ωB97M-V/C-PCM//B3LYP-D4 gives the aqueous cleavage of the Si-Si bond of SiH3-SiH3 (a cluster model of silicon) by water (helped by HF) (3 extra explicit H2O, [etchant] = 1 M, direct route, no adduct) (remark: this method missed its lab check; the change with temperature is unreliable) a common logarithm of the transition-state theory (TST) rate per bond per second in 1 molar etchant at 80 °C of -10.3.

optB86b-vdW predicts that a MoSSe monolayer stacked on a WSe2 monolayer in the AbA BaB configuration with its S-Mo-Se planes running upward (stacking order: bottom → top, anions: uppercase, in-plane lattices: strained to match) (remark: not checked against measurements) has a ΔV (top vacuum − bottom vacuum) of 607.0 mV, an interlayer shear mode of rigid layers of 17.4 cm-1 and a rigid-layer breathing mode frequency of 30.7 cm-1.

r2SCAN+rVV10 predicts that the reaction SiMe3(NHSiMe3) → SiMe3* + NHSiMe3* (SiMe3(NHSiMe3) = hexamethyldisilazane) on bare Cu(111) surface (0.88 nm² periodic slab model) (remark: not checked against measurements) has a reaction energy to the adsorbed products, relative to the separated reactants of -0.60 eV.

HSE06 on r2SCAN geometries gives an O atom (bonded to 3 In and 1 Ga at 1.86 to 2.28 Å) in amorphous In-Ga-Zn oxide (In:Ga:Zn = 4:2:3) (defect-free, quenched sample 4) (remark: such values missed their lab check; a learned potential made the glass) an electric quadrupole coupling constant C_Q of the O-17 nucleus of 2.73 MHz.

rev-vdW-DF2 gives the reaction SiH3SiHSiH3* → SiH3SiH* + SiH3* on Si-terminated NiSi2(111) (remark: not checked against measurements) a ΔE of reaction with adsorbates at infinite separation of -0.30 eV.

rev-vdW-DF2//r2SCAN+rVV10 gives the reaction Mg* + 2 F* + 2 Hacac(g) → Mg vacancy + Mg(acac)2(g) + 2 HF(g) at a top Mg atom (originally bonded to 5 F) on MgF2(110) (1.58 nm² cell) (remark: r2SCAN+rVV10 missed its lab check on which materials etch) an overall reaction energy per removed atom of 4.08 eV.

r2SCAN+rVV10 gives a 4-layer stack of H-MoTe2 in AbA BcB AbA BcB stacking (sites lettered from the bottom, anions in capitals, in an applied vertical field D/ε0, positive upward, atoms held fixed, steps are vacuum above minus below, without the applied field's own drop) (remark: not checked against measurements) a ΔV at D/ε0 = -2 V/nm of -5092.9 mV, a ΔV at D/ε0 = -1 V/nm of -2571.4 mV, a ΔV at D/ε0 = -0.4 V/nm of -1059.6 mV, a ΔV at D/ε0 = 0 V/nm of -51.6 mV, a ΔV at D/ε0 = 0.4 V/nm of 956.4 mV and a ΔV at D/ε0 = 1 V/nm of 2469.6 mV.

ωB97M-V//ωB97X-D3(BJ) predicts that gaseous CdBr (name: cadmium monobromide) has a Cd 5s component of the MO hosting the attached electron after geometry relaxation of the anion of 64 %, a Br 4p component of the MO hosting the attached electron after geometry relaxation of the anion of 30 %, a contribution from outside the free atoms' occupied shells to the extra electron's orbital in the optimised anion of 6 % and an RMS orbital radius of the additional electron in the relaxed negative ion of 2.4 Å.

LDA on r2SCAN+rVV10 geometries predicts that a Pca2_1 ZrO2 (001) slab in vacuum (6 cation layers) (polarization along c, per 27 Å² cell: 1 H2O on each side, 1 H⁺ removed from the positive side and added to the negative side) (remark: not checked against measurements; sensitive to the arrangement of H) has a vacuum-level shift on going from the negatively to the positively polarised face of 1.05 eV.

HSE06 on r2SCAN geometries gives an O atom (bonded to 1 Ga and 3 Zn at 1.92 to 2.04 Å) in a-GaZnO (Ga:Zn = 1:2) (quenched sample no. 2, free of defects) (remark: such values missed their lab check; a learned potential made the glass) an electric quadrupole coupling constant C_Q of the O-17 nucleus of 2.22 MHz.

hybrid DFT (HSE06) gives the Pd(Ge) defect in diamond-cubic Ge (remark: an unsure finite-size correction; spin-orbit coupling matters here, and is left out; less sure for a partly filled d or f shell; a charge may not be stable; this method missed its lab check) a (2-/-) double acceptor level above the valence band of 0.74 eV and a (2-/-) double acceptor level below the conduction band of 0.02 eV.

r2SCAN on HSE06 geometries predicts that Sc on Si's site in α-quartz SiO2 [P3221] (charge 0, spin 1/2, about C1 symmetry, nucleus: Sc with 4 O at 1.89 to 2.11 Å, part of the defect, 2.11 Å from the atom with the most spin) (remark: transition-metal guests' couplings missed their lab check; HSE06, which gave the structure, may spread the hole too far) has a ⁴⁵Sc isotropic hfc constant of -25.8 MHz and an axial ⁴⁵Sc HFC parameter b (A∥ = A_iso + 2b) of -0.28 MHz.

r2SCAN on r2SCAN+rVV10 geometries gives free-standing SnO2 in the rutile structure (P42/mnm, (100) slab, thickness = 5 cation layers) (clean surface) (remark: not checked against measurements) a specific surface energy (mean of both faces) of 1.45 J/m^2, an energy relative to bulk rutile (P42/mnm) of 551.7 meV per cation and a size of the vacuum-level shift from one face to the other of 0.00 eV.

transition-state theory on ωB97M-V//PBE0-D3(BJ) predicts that the gas-phase reaction Cd(NEtMe)2 → Cd(NHMe)(NEtMe) + C2H4 (remark: not checked against measurements; a lower saddle may have been missed) has a common logarithm of the unimolecular rate coefficient in the high-pressure limit (s⁻¹), 200 °C of -14.9, a common logarithm of the unimolecular rate coefficient in the high-pressure limit (s⁻¹), 300 °C of -10.0 and a common logarithm of the unimolecular rate coefficient in the high-pressure limit (s⁻¹), 400 °C of -6.5.

r2SCAN with HSE06 band edges + a hydrogenic model with r2SCAN's band mass predicts that the Cu(i) defect in 4H-SiC (dopant-favourable growth limit, μ_Cu − μ_Cu(elemental) = 0 eV) (remark: a lower state may be missing; not checked against measurements) has a charge-state 0 formation energy (EF at the VB maximum) of 6.30 eV.

r2SCAN+rVV10 gives monoclinic P21/c HfO2 with 3.12% cation-site Ba doping and 1.56% of O sites vacant for charge compensation (on a (111) polar-phase template at -1% epitaxial strain, in its own energetically favored orientation, one Hf31BaO63 quasirandom configuration) (remark: not checked against measurements) a smallest of the three pseudocubic lattice parameters of 5.066 Å, an intermediate pseudocubic lattice constant of 5.147 Å and a longest cell edge in the pseudocubic setting of 5.378 Å.

ωB97M-V//ωB97X-D3(BJ) gives the gas-phase dissociative ionization e⁻ + TiCp(OMe) → Ti(OMe) + Cp⁺ + 2 e⁻ (remark: not checked against measurements; a ground state's spin is unsure) a minimum energy thermochemically required for the reaction at 0 K of 12.89 eV.

DFT (r2SCAN) gives H_i near the a-HfO2/a-SiO2 interface (0.7 Å deep in the amorphous SiO2 measured from interface #2, number of bonds: 1 to O for charge +1 e, 1 to Hf for charge -1 e) (remark: one site in one model; its depth differs with its charge; the same calculation in HSE06 missed its lab check) a thermodynamic charge-state transition energy (+1/-1) measured from the valence band top of amorphous HfO2 of 2.93 eV.

ωB97M-V/C-PCM//B3LYP-D4 gives the aqueous-phase reaction in which peroxyacetic acid oxidizes the Ge-Ge bond of the germanium model cluster GeF3-GeH3 (3 additional explicit water molecules, 1 M etchant, stepwise oxidation) (remark: this method missed its lab check; in ωB97M-V/SMD it lies below a neighboring minimum, so is no barrier from that side) a ΔG(separated reactants → TS2) at 25 °C (H transfer) of 15.1 kJ mol⁻¹.

DFT (PBEsol) predicts that a rutile TiO2 supercell (12 formula units) containing 1 oxygen vacancy and 2 Al substituting for Ti (most favorable arrangement found, cell and ions relaxed, space group Pm, axes referred to ideal rutile, a ≤ b) (remark: not checked against measurements; undoped rutile TiO2 comes out much too soft; includes local shifts around the defects) has a mean polar displacement Δ_Ti along a of 0.004 Å, an average polar shift of Ti in the b direction of 0.004 Å and a mean polar off-centring of titanium along the c axis of 0.038 Å.

optB88-vdW//rev-vdW-DF2 gives the reaction Ir(cyclo[CCH2CH2CHCHCH2CH2CH])(EtCp)* → Ir(EtCp)* + cyclo[CCH2CH2CHCHCH2CH2CH]* on Ir(111) (remark: this method puts whole depositions too far uphill) a ΔE of reaction with adsorbates at infinite separation of 0.03 eV.

rev-vdW-DF2//r2SCAN+rVV10 predicts that an amorphous HfO2 surface with a starting OH density of 6.7 nm⁻², of which 1.7 nm⁻² has been replaced by chlorine (in-plane supercell area: 1.20 nm2) (remark: a rebuilt layer, which a real surface needn't reach; one patch of a glass that a learned potential made) has a shift of the vacuum level from the unmodified surface, relative to the potential deep in the slab of 0.56 eV.

hybrid DFT (HSE06) predicts that near-interface Si dangling bond (back bonds: 2 Si, 1 O) in a HfO2/SiO2/Si(001) stack (0.5 Å into the Si from interface 4, the lower (001) face of Si against SiO2, total charge 0, reaction: Si-H + H2O → Si-OH + H2) (remark: one path at one site in one model; the products have a lower arrangement; not checked against measurements) has an E_final − [E(isolated neutral passivated site) + E(H2O, gas)] of -0.15 eV.

DFT (r2SCAN) gives interstitial Al diffusion in Ta2N [P-31m, no. 162] an aluminum Bader net charge in the minimum-energy state of 0.72 e, a μ(Al) in the lowest-energy state of 0.0 μ_B, a ground-state relaxation volume of 18.3 Å3, a minimum Al-Ta distance in the ground state of 2.37 Å and a minimum Al-N distance in the ground state of 2.72 Å.

ωB97M-V//ωB97X-D3(BJ) gives gaseous Hf(NH2)(NMe2)3 (name: amidotris(dimethylamido)hafnium) (remark: not checked against measurements) a vertical ionization energy of 7.64 eV and an IE_ad of 7.01 eV.

RPBE gives a single Cu adatom on Ta(110) with Pd in a quarter of its top layer (remark: the same calculation in r2SCAN+rVV10 missed its lab check on metal adatoms; the added element's arrangement is assumed) an adsorption energy relative to the free atom (negative = bound) of -3.018 eV.

B2GP-PLYP-D3(BJ)//ωB97X-D3(BJ) gives the gas-phase dissociative electron attachment e⁻ + EtCHO → CH2CHO⁻ + CH3 (parent molecule: propanal) (remark: not checked against measurements) a minimum energy thermochemically required for the reaction at 0 K of 1.67 eV.

DFT (r2SCAN) gives a Zn atom (bonded to 5 O; 3.46 Å from the defect) at an O vacancy (charge +2; the missing O was bonded to 1 In and 2 Zn; nearest metals In at 2.2 Å, Zn at 2.4 Å, Zn at 2.5 Å, Ga at 2.7 Å and Ga at 2.8 Å) in InGaZnO4 in the amorphous phase (remark: not checked against measurements; a learned potential made the glass; without the cell's charged background, about 0.2 eV higher per unit of positive charge; with the core hole its sign may differ) an initial-state chemical shift of the Zn 1s binding energy from its mean in the defect-free film of -0.14 eV and a Zn 1s binding energy shift in the initial-state approximation, relative to the same atom without the defect of -0.18 eV.

HSE06 (relaxed in HSE06) predicts that chlorine substituting for oxygen in amorphous indium zinc oxide with In:Zn = 1:5 (on a fourfold-coordinated O site with Zn (1.98, 2.01 Å) and In (2.16, 2.23 Å) neighbors in the defect-free host) (remark: a learned potential made the glass; not checked against measurements; one site in one model) has a V_O filling energy per ½Cl2 (charge 0 vacant, +1 occupied, εF at the CBM, negative if energy is released) of -2.32 eV and a V_O filling energy per ½Cl2 (charge +2 vacant, +1 occupied, εF at the CBM, negative if energy is released) of -2.45 eV.

DFT (r2SCAN) gives a nearest-neighbor Sn(Si)–C(i) pair in diamond cubic Si (charge 0, Cs symmetry, local vibrational mode: the highest of 3) a ν_harm of 1053 cm-1, a harmonic wavenumber for a supercell of 64 lattice sites with single-k-point sampling of 1056 cm-1 and a harmonic wavenumber ν̃ with the defect's carbon-12 atom replaced by carbon-13 of 1019 cm-1.

DD-RSH-CAM predicts that Ir on Ga's site in wurtzite GaN [P63mc] has a minimum Ir–N interatomic distance in charge state -1 of 2.11 Å and an off-centre displacement of the Ir atom at charge -1 of 0.10 Å.

r2SCAN+rVV10 predicts that an unsupported (010) thin film of β-phase (C2/m) Ga2O3 with a thickness of 10 cation layers (planes indexed using lattice constants 12.2, 3.0, 5.8 Å, after adsorption of 2 H2O on each face of the 69 Å² cell) (remark: not checked against measurements) has a mean bond length in cation plane 1 from each surface, averaged over both sides of 1.880 Å, a mean bond length in cation plane 2 from each surface, averaged over both sides of 1.894 Å, a mean bond length in cation plane 3 from each surface, averaged over both sides of 1.931 Å, a mean bond length in cation plane 4 from each surface, averaged over both sides of 1.928 Å and a mean bond length in cation plane 5 from each surface, averaged over both sides of 1.929 Å.